{"formula": "intermetallic Rh3Ni", "sg": "Pm-3m", "case": "(111) facet, film 8.6 angstroms in thickness", "xc": "DFT (LDA)", "remark": "doubtful: it includes the strain energy of another functional's geometry", "surface energy [J/m²]": 2.61}
{"formula": "ordered LaCuGe0.5Sn0.5", "sg": "P-6m2", "case": "(11-20) facet, film 8.8 angstroms in thickness", "xc": "DFT (r2SCAN)", "surface energy [J/m²]": 1.23}
{"formula": "intermetallic MgW4Ir5", "sg": "P4/mmm", "case": "(110) facet, film 3.9 angstroms in thickness", "xc": "DFT (PBEsol)", "surface energy [J/m²]": 3.28}
{"formula": "yttrium copper silicide (YCuSi)", "sg": "P63/mmc", "case": "(11-20) facet, film 10.2 angstroms in thickness", "xc": "DFT (r2SCAN)", "surface energy [J/m²]": 1.73}
{"formula": "titanium aluminum niobium carbide (TiAlNb2C4)", "sg": "C2/m", "case": "(010) facet, film 6.2 angstroms in thickness", "xc": "r2SCAN+SOC", "surface energy [J/m²]": 3.21}
{"formula": "La5P4S", "sg": "I4/mmm", "case": "(110) surface, 11.9 Å film", "xc": "DFT (r2SCAN)", "surface energy [J/m²]": 0.67}
{"formula": "nickel tin antimonide (NiSnSb2)", "sg": "P3m1", "case": "(11-20) facet, film 4.1 angstroms in thickness", "xc": "SevenNet-0 (machine-learned potential)", "surface energy [J/m²]": 0.17}
{"formula": "potassium lithium zinc telluride (KLiZnTe2)", "sg": "C2/m", "case": "(100) facet, film 12.0 angstroms in thickness", "xc": "DFT (PBEsol)", "surface energy [J/m²]": 0.32}
{"formula": "RbLaS2", "sg": "R-3m", "case": "(11-20) surface, 8.5 Å film", "xc": "SCAN+rVV10", "remark": "doubtful: it includes the strain energy of another functional's geometry", "surface energy [J/m²]": 0.72}
{"formula": "intermetallic AuAgIn", "sg": "I4mm", "case": "(110) facet, film 9.0 angstroms in thickness", "xc": "HISS", "remark": "doubtful: it includes the strain energy of another functional's geometry", "surface energy [J/m²]": 0.60}
{"formula": "Ag2RaSiSe4", "sg": "I222", "case": "(001) facet, film 4.2 angstroms in thickness", "xc": "DFT (r2SCAN)", "surface energy [J/m²]": 0.35}
{"formula": "yttrium cobalt germanide (YCo2Ge2)", "sg": "I4/mmm", "case": "(100) facet, film 3.9 angstroms in thickness", "xc": "hybrid DFT (HSE06)", "remark": "doubtful: it includes the strain energy of another functional's geometry", "surface energy [J/m²]": 1.90}
{"formula": "ordered In0.2Ga0.2Al0.6P", "sg": "Imm2", "case": "(010) facet, film 7.8 angstroms in thickness", "xc": "r2SCAN+D4", "surface energy [J/m²]": 1.04}
{"formula": "GaIn3NAs3", "sg": "Cm", "case": "(010) facet, film 10.1 angstroms in thickness", "xc": "HSE12s", "remark": "doubtful: it includes the strain energy of another functional's geometry", "surface energy [J/m²]": 0.41}
{"formula": "strontium nickel phosphide (SrNi4P2)", "sg": "Cmmm", "case": "(110) facet, film 14.9 angstroms in thickness", "xc": "r2SCAN+rVV10", "remark": "doubtful: it includes the strain energy of another functional's geometry", "surface energy [J/m²]": 1.58}
{"formula": "intermetallic Ag2Cu3", "sg": "P4/mmm", "case": "(100) facet, film 6.9 angstroms in thickness", "xc": "MEAM (force field)", "surface energy [J/m²]": 1.15}
{"formula": "intermetallic NbRh", "sg": "P4/mmm", "case": "(101) facet, film 9.1 angstroms in thickness", "xc": "r2SCAN+D3(BJ)", "surface energy [J/m²]": 2.86}
{"formula": "ordered Ga0.8Al0.2As", "sg": "Cm", "case": "(010) facet, film 6.0 angstroms in thickness", "xc": "DFT (LDA)", "remark": "doubtful: it includes the strain energy of another functional's geometry", "surface energy [J/m²]": 0.90}
{"formula": "zirconium niobium vanadium nitride (ZrNb2VN4)", "sg": "Imm2", "case": "(100) facet, film 5.9 angstroms in thickness", "xc": "MACE-MPA-0 (machine-learned potential)", "surface energy [J/m²]": 1.87}
{"formula": "iridium fluoride (IrF3)", "sg": "R-3c", "case": "(11-20) facet, film 4.9 angstroms in thickness", "xc": "r2SCAN+SOC", "remark": "doubtful: it includes the strain energy of another functional's geometry", "surface energy [J/m²]": 1.31}
{"formula": "Hf4CuP", "sg": "P4/mcc", "case": "(101) surface, 6.0 Å film", "xc": "r2SCAN+SOC", "remark": "doubtful: it includes the strain energy of another functional's geometry", "surface energy [J/m²]": 2.00}
{"formula": "HfAgGe2", "sg": "P4/nmm", "case": "(100) surface, 3.8 Å film", "xc": "r2SCAN+SOC", "remark": "doubtful: it includes the strain energy of another functional's geometry", "surface energy [J/m²]": 1.32}
{"formula": "tetragonal TlS", "sg": "I4/mcm", "case": "(101) facet, film 5.1 angstroms in thickness", "xc": "PET-OMAD-S (machine-learned potential)", "surface energy [J/m²]": 0.23}
{"formula": "scandium niobium boride (ScNb2B4)", "sg": "Immm", "case": "(010) facet, film 8.4 angstroms in thickness", "xc": "HISS", "remark": "doubtful: it includes the strain energy of another functional's geometry", "surface energy [J/m²]": 4.26}